Task: estimate the r2SCAN result for Cs2AuF4 in P4/mmm.
Answer: energy of formation -2.17 eV per atom

Task: estimate the r2SCAN result for La2Mg4PdCu in #38.
Answer: mean Bader charge (La) 1.10 e, mean Bader charge (Mg) 0.90 e, mean Bader charge (Pd) -3.10 e and mean Bader charge (Cu) -2.70 e

Task: estimate the r2SCAN result for Cs2InPu3O12 in #166.
Answer: energy above hull 54 meV/atom, cohesive energy 5.06 eV/atom, density 6.62 g/cm³ and formation energy with spin-orbit coupling -2.500 eV/atom

Task: estimate the r2SCAN+rVV10 result for Ba12Pt5In in #12.
Answer: plasma frequency 1.69 eV, rms Fermi velocity 2.95 ×10⁵ m/s, resistivity times mean free path 54.1 ×10⁻¹⁶ Ω m², lowest plasma frequency 1.51 eV, highest plasma frequency 1.97 eV and resistivity times mean free path along best axis 40.7 ×10⁻¹⁶ Ω m²